r²SCAN gives the Si vacancy at the Frank partial of interstitial type in Si (silicon) [Fd-3m, cubic] (Burgers vector 1/3⟨111⟩, line along ⟨110⟩, fault plane (111), core structure: 5/7 ring, with every atom fourfold, one defect per 15.4 Å of line) (remark: this method missed its lab check) a defect–dislocation binding energy at E<sub>F</sub> = E<sub>V</sub> + 0.16 eV, positive for attraction of 2.70 eV and a defect–dislocation binding energy at E<sub>F</sub> = E<sub>V</sub> + 0.42 eV, positive for attraction of 2.67 eV.
HSE predicts that O2 on S's site in free-standing monolayer 1T-PtS2 has an equilibrium charge state at midgap of 0.00 e and a sole thermodynamically stable charge of 0.00 e.